DFT results

Compound	Symmetry	Theory	Remark	Formation energy [eV/atom]
Nb3Ir4Ge4	Immm	N12	doubtful: it includes the strain energy of another functional's geometry	-0.48
CoAsO4	P2/m, No. 10	GGA-PBEsol	doubtful: it includes the strain energy of another functional's geometry	-1.14
PbZn5Te6	P3m1	GGA-PBEsol	-	-0.33
A15 Ta3Sb	-	LAK	-	-0.13
ordered Sr2Au3Al0.5Ga0.5	Fmm2, No. 42	PET-OMAD-S (machine-learned potential)	-	-0.66
Lu5BiTe4	Immm	r2SCAN meta-GGA	-	-1.19
ordered Cd0.6Zn0.4Se0.6Te0.4	R3m, No. 160	MACE-MPA-0 (machine-learned potential)	-	-0.36
ZnPdAg3	Cm	PET-MAD-S 1.6 (machine-learned potential)	-	-0.10
Ti2ZrMoSe8	P2/m, No. 10	r²SCAN+rVV10	doubtful	-1.14
ZrTa3Al2	Fmm2, No. 42	PET-OMAD-S (machine-learned potential)	-	-0.16
CoNiCl6	R-3m, No. 166	rev-vdW-DF2	-	-0.70
Cu2ZnGaTe4	Ama2, No. 40	GGA-PBEsol	-	-0.21